DFT results

We ran HSE06 on Nb at an interstitial site in Si-I (total magnetic moment 3 μB for q = +2 and 2 μB for q = +1) (remark: such barriers missed their lab check, and real ones can be far lower) and found that its Marcus barrier for electron capture in charge state +2 is 2.24 eV, its classical hole capture barrier at charge +1 from the configuration coordinate diagram is 0.06 eV and its Marcus barrier for valence-band hole capture by the +1 charge state is 0.06 eV.

When substitutional Y on the Si site in beta-Si3N4 (total magnetic moment 1 μB for q = 0 and 0 μB for q = -1) is calculated with HISS (remark: such barriers missed their lab check, and real ones can be far lower), the Marcus barrier for valence-band hole capture by the -1 charge state is 0.01 eV.

When a vacancy on the Hf sublattice in HfSiO4 [I4_1/amd] (total magnetic moment 1 μB for q = +1 and 0 μB for q = 0) is calculated with HSE06 (remark: the carrier changes its orbital on the way; such barriers missed their lab check, and real ones can be far lower), the Marcus barrier for valence-band hole capture by the 0 charge state is 0.02 eV.

When Ir at an interstitial site in wurtzite GaN [P6_3mc] (total magnetic moment 0 μB for q = +1 and 1 μB for q = 0) is calculated with DD-r2SCAN (remark: a lower electronic state was found; other motions may carry the capture; such barriers missed their lab check, and real ones can be far lower), the Marcus barrier for electron capture in charge state +1 is 0.01 eV.